Simulation summary

With TM, we obtain for tetragonal SrLa2YRu in P4/mmm, tetragonal a formation energy from the elements of -0.04 eV/atom.
With optB86b-vdW, we obtain for monoclinic La2Y2TeSe3At4 in Cm, monoclinic (remark: doubtful: it includes the strain energy of another functional's geometry) a formation energy from the elements of -1.63 eV/atom.
Calculations on Cs2I2S5O in Cm with HSE06 yield a formation energy from the elements of -0.15 eV/atom.
Calculations on cubic Na8SeS3 in Pm-3m, cubic with PET-MAD-S 1.6+D3(BJ) (machine-learned potential) yield a formation energy from the elements of -1.34 eV/atom.
Calculations on monoclinic BeCdHgSe3 in Cm, monoclinic with TM yield a formation energy from the elements of -0.44 eV/atom.
With PET-OMat-S+D3(BJ) (machine-learned potential), we obtain for rhombohedral MgZn2S3 in R3m, rhombohedral a formation energy from the elements of -1.07 eV/atom.
With PBEsol, we obtain for hexagonal BaHSBr in P63mc, hexagonal a formation energy from the elements of -1.50 eV/atom.
With PET-OMat-S (machine-learned potential), we obtain for Ba4Tl3InAs4 in Cm a formation energy from the elements of -0.72 eV/atom.
With MACE-MPA-0+D3(BJ) (machine-learned potential), we obtain for triclinic AgInSnTeSe3 in P1, triclinic a formation energy from the elements of -0.33 eV/atom.
With PBEsol, we obtain for Cu2ZrSeS2 in Cm a formation energy from the elements of -0.87 eV/atom.
With AM05, we obtain for Ga3PSb2 in Pmm2 (remark: doubtful: it includes the strain energy of another functional's geometry) a formation energy from the elements of -0.17 eV/atom.
With PET-OMat-S (machine-learned potential), we obtain for monoclinic In5P2AsNSb in Cm, monoclinic a formation energy from the elements of -0.06 eV/atom.
Calculations on YRhAuCu in Pmmm with r2SCAN+SOC yield a formation energy from the elements of -0.57 eV/atom.
With r²SCAN, we obtain for tetragonal Y6Cu2AlIn3 in I4mm, tetragonal a formation energy from the elements of -0.47 eV/atom.
With r²SCAN, we obtain for Ga3SbTe2 in P-3m1 a formation energy from the elements of -0.13 eV/atom.
Calculations on trigonal WTaN2 in P3m1, trigonal with PBEsol yield a formation energy from the elements of -0.49 eV/atom.
Calculations on Mg2PN3 in Cmc21 with r²SCAN yield a formation energy from the elements of -1.19 eV/atom.
Calculations on tetragonal Rb2HfClBr5 in I4mm, tetragonal with LDA (remark: doubtful: it includes the strain energy of another functional's geometry) yield a formation energy from the elements of -1.95 eV/atom.
With PET-OMat-S (machine-learned potential), we obtain for monoclinic InGa4AlNSb5 in Cm, monoclinic a formation energy from the elements of -0.04 eV/atom.
Measurements on CaSO4 (Cmcm) find a formation enthalpy of -340.27 kcal/mol (298 K). With LDA, we obtain for anhydrite (CaSO4) in Cmcm (remark: doubtful: it includes the strain energy of another functional's geometry) a formation energy from the elements of -2.61 eV/atom.
With MACE-MPA-0 (machine-learned potential), we obtain for PdNiCuIn in I-4m2 a formation energy from the elements of -0.21 eV/atom.
With r2SCAN+D3(BJ), we obtain for rhombohedral Hf3SeS5 in R3, rhombohedral a formation energy from the elements of -1.83 eV/atom.
Calculations on Lu2In in P63/mmc with optB88-vdW (remark: doubtful: it includes the strain energy of another functional's geometry) yield a formation energy from the elements of -0.32 eV/atom.
With r2SCAN+D3(BJ)-ATM, we obtain for monoclinic Li2YScSe4 in P2/m, monoclinic a formation energy from the elements of -1.92 eV/atom.
With PBEsol, we obtain for rhombohedral PbSn4S5 in R-3m, rhombohedral a formation energy from the elements of -0.49 eV/atom.
Calculations on orthorhombic La3PAs2 in Immm, orthorhombic with HSE06 yield a formation energy from the elements of -1.81 eV/atom.
With HSE06, we obtain for A15 Mo3Pt a formation energy from the elements of -0.07 eV/atom.
Calculations on orthorhombic SnV3C2Ge2 in Pmm2, orthorhombic with PBEsol yield a formation energy from the elements of 0.46 eV/atom.
Calculations on Sc2O in P-3m1 with HSE06 (remark: doubtful: it includes the strain energy of another functional's geometry) yield a formation energy from the elements of -1.99 eV/atom.
With PBEsol+D3(BJ)-ATM, we obtain for cubic YNbO4 in F-43m, cubic a formation energy from the elements of -2.85 eV/atom.
With HSE06, we obtain for tetragonal IrNi2GaB in P4/mmm, tetragonal a formation energy from the elements of -0.26 eV/atom.
Calculations on monoclinic Sr4Sb3AsH4 in Cm, monoclinic with PBEsol yield a formation energy from the elements of -0.61 eV/atom.